Computed values

## pristine Ru(0001), reaction RuCp2 → C10H9Ru* + H* (by C-H scission; RuCp2 = bis(cyclopentadienyl)ruthenium) at a full inhibitor layer of aniline (bound by aniline → C6H6N* + ½ H2; 1.9 per nm²), supercell area 1.57 nm², p<sub>gas</sub> = 10 Pa
transition-state theory on rev-vdW-DF2//r2SCAN+rVV10 results
remark: not checked against measurements; with estimated vibrations
Arrhenius activation energy of the reaction from the adsorbed state (250 °C): 0.29 eV
log10 of the rate constant of the reaction from the adsorbed state in s⁻¹ (250 °C): 9.3
log10 of the reverse rate constant in s⁻¹ (250 °C): 6.0
log10 of the reaction probability per collision (250 °C): -0.8